Computed values

PBEsol predicts that Cd<sub>2</sub>AsI (space group P3m1, No. 156) (on the lattice of Hg2AsI) has an avg. NN distance r<sub>NN</sub> of 2.792 Å and a first-shell ⟨d⟩ at the Cd site of 2.904 Å. PBE predicts that MgGeN<sub>2</sub> (magnesium germanium nitride) (space group R3m, No. 160) (+2% biaxial strain in the (0001) plane, other dimensions held) has an avg. NN distance r<sub>NN</sub> of 1.913 Å, a smallest first-neighbour distance of magnesium of 2.036 Å and a distance from Mg to its farthest first-shell neighbor of 2.182 Å. PBEsol gives BaSnSbCl (space group Amm2, No. 38) (on the lattice of PbSnSbCl) an avg. NN distance r<sub>NN</sub> of 2.919 Å and an avg. NN distance at the Ba site (11 neighbors) of 3.478 Å. PBE gives LaYNb<sub>2</sub>O<sub>8</sub> (space group C2, No. 5) (-1.5% uniaxial strain along [010], other dimensions held) an avg. NN distance r<sub>NN</sub> of 1.969 Å, a smallest first-neighbour distance of lanthanum of 2.461 Å and a distance from La to its farthest first-shell neighbor of 2.502 Å. PBE gives Sn<sub>3</sub>GeO<sub>8</sub> (space group Immm, No. 71) (+1.5% shear strain between [010] and [100]) an avg. NN distance r<sub>NN</sub> of 1.988 Å, a smallest first-neighbour distance of oxygen of 1.936 Å and a distance from O to its farthest first-shell neighbor of 2.103 Å. PBEsol predicts that Ca<sub>3</sub>PCl<sub>3</sub> (space group Pm-3m, No. 221) (+3.6% shear strain between [110] and [001]) has an avg. NN distance r<sub>NN</sub> of 2.813 Å, a smallest first-neighbour distance of chlorine of 2.813 Å and a distance from Cl to its farthest first-shell neighbor of 2.813 Å. PBE predicts that NiAs-type manganese antimonide (space group P6<sub>3</sub>/mmc, No. 194) (+2% biaxial strain in the (0001) plane, other dimensions held) has an avg. NN distance r<sub>NN</sub> of 2.787 Å, a smallest first-neighbour distance of manganese of 2.787 Å and a distance from Mn to its farthest first-shell neighbor of 2.800 Å. PBEsol gives Pt<sub>3</sub>Ni<sub>3</sub>Sn<sub>2</sub> (space group P-4m2, No. 115) (-2.4% uniaxial strain along [110], other dimensions held) an avg. NN distance r<sub>NN</sub> of 2.652 Å, a smallest first-neighbour distance of nickel of 2.652 Å and a distance from Ni to its farthest first-shell neighbor of 2.755 Å. r²SCAN predicts that W<sub>2</sub>GeSi<sub>3</sub> (space group I4<sub>1</sub>md, No. 109) (+2% uniaxial strain along [001], other dimensions held) has an avg. NN distance r<sub>NN</sub> of 2.625 Å, a smallest first-neighbour distance of silicon of 2.608 Å and a distance from Si to its farthest first-shell neighbor of 2.742 Å. PBE+D3(BJ) predicts that TaMoSe<sub>4</sub> (space group P-6m2, No. 187) (-2.25% biaxial strain in the (0001) plane, other dimensions held) has an avg. NN distance r<sub>NN</sub> of 2.546 Å, a smallest first-neighbour distance of tantalum of 2.566 Å and a distance from Ta to its farthest first-shell neighbor of 2.566 Å. PBE predicts that gray antimony (Sb) (+1.5% uniaxial strain along [0001], other dimensions held) has an avg. NN distance r<sub>NN</sub> of 2.955 Å, a smallest first-neighbour distance of antimony of 2.955 Å and a distance from Sb to its farthest first-shell neighbor of 2.955 Å. PBE+D3(BJ) gives AgGaSeTe (space group P3m1, No. 156) (on the lattice of InGaSeTe) an avg. NN distance r<sub>NN</sub> of 2.561 Å and an avg. NN distance at the Ag site (4 neighbors) of 2.559 Å. PBEsol predicts that Ba<sub>2</sub>ZrPbO<sub>6</sub> (space group P4/mmm, No. 123) (on the lattice of Ba2ZrTiO6) has an avg. NN distance r<sub>NN</sub> of 2.198 Å and an avg. NN distance at the Pb site (6 neighbors) of 2.054 Å. LDA predicts that Hf<sub>3</sub>SnO<sub>8</sub> (space group Amm2, No. 38) (+3.6% biaxial strain in the (001) plane, other dimensions held) has an avg. NN distance r<sub>NN</sub> of 2.064 Å, a smallest first-neighbour distance of tin of 2.058 Å and a distance from Sn to its farthest first-shell neighbor of 2.111 Å. PBE predicts that AuCuV<sub>2</sub>Se<sub>4</sub> (space group P-6m2, No. 187) (on the lattice of AuCuV2S4) has an avg. NN distance r<sub>NN</sub> of 2.275 Å and an avg. NN distance at the Se site (4 neighbors) of 2.342 Å. LDA predicts that AlBAs2 (space group R3m) (on the lattice of AlBP2) has an avg. NN distance r<sub>NN</sub> of 2.082 Å and a first-shell ⟨d⟩ at the As site of 2.120 Å. r²SCAN gives Sn<sub>2</sub>ZnO<sub>3</sub> (space group C2/m, No. 12) (+3% biaxial strain in the (001) plane, other dimensions held) an avg. NN distance r<sub>NN</sub> of 2.111 Å, a smallest first-neighbour distance of tin of 2.184 Å and a distance from Sn to its farthest first-shell neighbor of 2.228 Å. PBEsol gives a sheet of InGaS2 (+3% biaxial strain in its plane) an avg. NN distance r<sub>NN</sub> of 2.456 Å, a thickness d from the bottommost to the topmost atom of 4.806 Å, a smallest first-neighbour distance of sulfur of 2.407 Å and a distance from S to its farthest first-shell neighbor of 2.505 Å. r²SCAN predicts that monoclinic Al2GaInAs2Sb2 (space group Pm) (+2.4% biaxial strain in the (001) plane, other dimensions held) has an avg. NN distance r<sub>NN</sub> of 2.596 Å, a smallest first-neighbour distance of aluminum of 2.510 Å and a distance from Al to its farthest first-shell neighbor of 2.671 Å. PBE gives Hf<sub>2</sub>PtNiGe<sub>2</sub> (space group P-4m2, No. 115) (+2% biaxial strain in the (001) plane, other dimensions held) an avg. NN distance r<sub>NN</sub> of 2.614 Å, a smallest first-neighbour distance of platinum of 2.677 Å and a distance from Pt to its farthest first-shell neighbor of 2.690 Å. r²SCAN predicts that BiAlO<sub>3</sub> (space group I4/mcm, No. 140) (on the lattice of InAlO3) has an avg. NN distance r<sub>NN</sub> of 1.945 Å and an avg. NN distance at the Bi site (4 neighbors) of 2.396 Å. PBE+D3(BJ) gives YCl (space group R-3m) (on the lattice of ZrCl) an avg. NN distance r<sub>NN</sub> of 2.670 Å and an avg. NN distance at the Y site (3 neighbors) of 2.670 Å. r²SCAN predicts that δ-MoN (space group P63mc) (-3% uniaxial strain along [0001], other dimensions held) has an avg. NN distance r<sub>NN</sub> of 2.120 Å, a smallest first-neighbour distance of molybdenum of 2.109 Å and a distance from Mo to its farthest first-shell neighbor of 2.181 Å. r²SCAN predicts that HfTi3VN5 (space group Cm) (+2% biaxial strain in the (100) plane, other dimensions held) has an avg. NN distance r<sub>NN</sub> of 2.087 Å, a smallest first-neighbour distance of hafnium of 2.141 Å and a distance from Hf to its farthest first-shell neighbor of 2.236 Å.